## zinc-blende GaAs (space group F-43m), interstitial C, charge 0, spin 1, about Cs symmetry, nucleus: As with 1 C at 1.84 Å and 2 Ga at 2.41 Å, 1.84 Å from the atom with the most spin
PBEsol on HSE06 geometries results
C_Q(⁷⁵As): 70.4 MHz
integrated spin magnetization in the atom's Voronoi volume: 0.567 electrons